DFT results

When silver bromide (AgBr) (P3m1) is calculated with HSE06, the formation energy is -0.45 eV per atom. As measured, AgBr (II) has a formation enthalpy of -23.78 kcal/mol (298 K).
When Al₈CuFe₄ (I4/mmm) is calculated with r²SCAN, the calculated band gap is 0.00 eV.